Computed values

| compound | space group | system | functional | remark | surface energy [J/m²] |
|---|---|---|---|---|---|
| TlInSe | C2/m | (100) surface, 16.2 Å film | DFT (r2SCAN) | - | 0.2 |
| Fr2SnI4 | I4/mmm | (100) surface, 6.1 Å film | PET-MAD-S 1.6 (machine-learned potential) | - | 0.1 |
| (010) Sc₃SiTe₂ surface | C2/m, #12 | 18.0 Å film | SG4 | doubtful: it includes the strain energy of another functional's geometry | 1.5 |
| Cu2InAlSe4 | I-42m | (100) surface, 14.2 Å film | DFT (r2SCAN) | doubtful: it includes the strain energy of another functional's geometry | 0.7 |
| (100) In₂LaPdRh surface | P4/nmm, #129 | 6.8 Å film | hybrid DFT (HSE06) | doubtful: it includes the strain energy of another functional's geometry | 1.0 |
| (112̄0) In₃NiPd surface | P3̄m1, #164 | 6.7 Å film | DFT-LDA | doubtful: it includes the strain energy of another functional's geometry | 1.2 |
| (112̄0) HKNaP surface | P3m1, #156 | 9.9 Å film | DFT (r2SCAN) | - | 0.5 |
| (110) Ag₂CaIn surface | Fm3̄m, #225 | 7.3 Å film | DFT (PBEsol) | - | 0.8 |
| Fe8Si | I4/mmm | (101) surface, 9.3 Å film | hybrid DFT (HSE06) | doubtful: it includes the strain energy of another functional's geometry | -0.1 |
| TiNi4Cu3 | I4/mmm | (100) surface, 5.5 Å film | DFT (PBEsol) | - | 2.3 |
| (101̄0) MgPb₂Se₃ surface | P3̄m1, #164 | 10.8 Å film | SevenNet-l3i5 (machine-learned potential) | - | 0.3 |
| Fe3As | P63/mmc | (10-10) surface, 4.3 Å film | DFT (PBEsol) | - | 1.2 |